We ran RPBE ΔSCF on r2SCAN+rVV10 geometries on a surface Cu atom (bonded to 9 Cu, and to C of the adsorbate; 0.1 Å above the adsorbate-free surface's top heavy atom; one of 3 alike) beside reacted ZnEt2 (split into C2H5Zn (on Cu) and C2H5 (on Cu)) on clean Cu(111) (coverage 0.67 per nm²) (remark: its lab check passed, but had no case like this; other products may be lower) and found that its Cu 2p3/2 core-level binding energy relative to E_F (calibrated against one experimental peak) is 932.63 eV and its ΔBE(Cu 2p3/2) vs. the substrate peak is -0.18 eV.